| crystal | symmetry | functional | result |
|---|---|---|---|
| Zr2Ta3Ga4 | P21/c | r²SCAN | V/N 17.6 Å3/atom |
| cubic Laves phase PrFe2 | - | r²SCAN | mean Pr Bader volume 20.0 Å³; mean Fe Bader volume 16.8 Å³ |
| Mg6Sn2Ge | Immm | r²SCAN | nearest-neighbour bond length d(Mg–Ge) 2.78 Å; nearest-neighbour bond length d(Mg–Sn) 2.90 Å |
| ZnIn2SnF6 | R-3 | r²SCAN | EFG tensor eigenvalue V_zz for Zn -2.50 ×10²¹ V/m²; asymmetry parameter η of the Zn EFG tensor 0.00; modulus of the zinc nuclear quadrupole coupling e²Qq/h 7.38 MHz; highest Zn NQR frequency 2.21 MHz; EFG tensor eigenvalue V_zz for In -15.7 ×10²¹ V/m²; asymmetry parameter η of the In EFG tensor 0.00 |